Simulation summary

Task: estimate the ωB97X-D3(BJ) result for gaseous SbH2(NHtBu) (name: (tert-butylamido)dihydridoantimony).
Answer: Sb partial atomic charge (Hirshfeld) 0.26 e, lowest Hirshfeld charge q(H) of any H atom bonded only to the central Sb -0.07 e, most positive charge from Hirshfeld population analysis for a terminal hydrogen attached to the antimony centre -0.06 e and HPA charge on the NHtBu ligand -0.13 e